First-principles data

compound; system; functional; remark; E_elec(RC) rel. to isolated reactants [kJ/mol]; electronic energy of the first transition structure (Si–O formation accompanied by H transfer) measured from the reactants at infinite separation [kJ/mol]; electronic energy change from the separated reactants to the first intermediate (adduct) [kJ/mol]; electronic energy of TS2 (H transfer) relative to the separated reactants [kJ/mol]; Eel(INT2, adduct) − Eel(separated reactants) [kJ/mol]; electronic energy of the third intermediate (an adduct) with respect to the isolated reactants [kJ/mol]
the aqueous cleavage of the Si-N bond of Si(NH2)(OH)2-NH2 (a cluster model of silicon nitride) by OH⁻ with N(CH3)4⁺; 3 further explicit waters, etchant at 1 mol/L, its parts already together, associative path; ωB97M-V/SMD//B3LYP-D4; this method missed its lab check; -74.8; -13.9; -63.7; -36.5; -76.5; -76.1